First-principles data

GW (G₀W₀@r2SCAN) run on PbF4 [C2/c] finished: computed band gap = 3.18 eV
SOGGA run on BeHgZn8Se6Te4 [C2] finished: mean atomic volume = 24.2 Å^3/atom
HSE06 run on SrCu4Sn [F-43m] finished: computed band gap = 0.41 eV
LDA run on ZnMnO2F2 [Cmmm] finished: electronic DOS in a window of about ±0.2 eV centered on the Fermi energy = 0.510 states/eV per atom, spin polarization around the Fermi energy = 97.88 %, largest single-site spin moment (m_max) = 3.160 μ_B
MACE-MPA-0+D3(BJ) (machine-learned potential) run on CaSnCd2O4 [P1] finished: largest normal-mode wavenumber at the simulation cell's Brillouin-zone center = 560.8 1/cm
PET-OMat-S (machine-learned potential) run on YSc2GaN4 [Cm] finished: mean atomic volume = 12.1 Å^3/atom
PBE+U run on Eu3Hf2S7 [Cccm] finished: mean atomic volume = 25.2 Å^3/atom
PBEsol run on strontium chromate (SrCrO4) [Pnma] finished: E_f = -2.44 eV atom⁻¹ [observed: SrCrO4 (monoclinic, P21/c): formation enthalpy -1435 kJ/mol]